First-principles data

With r2SCAN, we obtain for Ca₃FeN₃ (#176) an EFG Vzz (N) of 1.11 ×10²¹ V/m², an asymmetry parameter of the electric field gradient at N of 0.85, an abs(CQ) for N of 0.548 MHz and a position of the highest-frequency peak in the nitrogen NQR spectrum of 0.526 MHz.

Calculations on MgAgInGa (#160) with r2SCAN yield a minimum Ag–Ga interatomic distance of 2.69 Å, a minimum Mg–Ag interatomic distance of 2.84 Å and a minimum Ag–In interatomic distance of 2.85 Å.

Calculations on Y₃Sc₃In₂ (#47) with r2SCAN yield an average volume of yttrium atoms by Bader partitioning of 21.4 Å3, an average volume of scandium atoms by Bader partitioning of 19.9 Å3 and an average volume of indium atoms by Bader partitioning of 42.3 Å3.

Calculations on LaIr₅ (#191) with r2SCAN yield a ΔHf of -0.3 eV atom⁻¹.

With r2SCAN, we obtain for NbCoIrAl (#216) an Im ε_inter at ħω = 3 eV of 32 and an Im ε_inter at ħω = 5 eV of 13.

With r2SCAN, we obtain for VCr₃Ir₄ (#139) a bulk modulus B of 239 GPa.

With r2SCAN+rVV10, we obtain for InVTe₂O₈ (#14) an EFG Vzz (In) of -3.59 ×10²¹ V/m², an asymmetry parameter of the electric field gradient at In of 0.84, an abs(CQ) for In of 67.1 MHz, a position of the highest-frequency peak in the indium NQR spectrum of 10.5 MHz, an EFG Vzz (V) of 2.68 ×10²¹ V/m² and an asymmetry parameter of the electric field gradient at V of 0.98.

Calculations on FeCoNi₂ (#123) with r2SCAN yield a shear modulus of 87.5 GPa, an elastic modulus (E) of 230 GPa, a Poisson's coefficient ν of 0.32, a density of 8.87 g/cm^3, a K of 210 GPa and a universal anisotropic index of 4.2.

Calculations on Tl₃Sr₂PaS₆ (#12) with HSE06 yield a computed VBM–CBM gap of 2.6 eV.

With r2SCAN, we obtain for Sc₂TaC₂ (#15) an elastic stiffness constant C11 of 346 GPa, an elastic stiffness constant C12 of 66.3 GPa, an elastic stiffness constant C13 of 80.6 GPa, an elastic stiffness constant C22 of 252 GPa, an elastic stiffness constant C23 of 59.5 GPa and an elastic stiffness constant C33 of 350 GPa.

With r2SCAN+U, we obtain for Sr3Fe2TiO9 (P-3m1) a minimum Fe–O interatomic distance of 1.92 Å, a minimum Ti–O interatomic distance of 1.95 Å and a minimum Sr–O interatomic distance of 2.72 Å.

With r2SCAN+rVV10, we obtain for Ba2PdPH (P21/m) an electron DOS effective mass of 1.1 m₀, a 300 K effective density of conduction-band states NC of 2.8e+19 cm^-3, an energy separation to the next conduction band of 0.26 eV, an effective mass of a hole (m*h) of 0.41 m₀, a hole density-of-states effective mass of 0.80 m₀ and an effective density of states for holes at T = 300 K of 1.8e+19 cm^-3.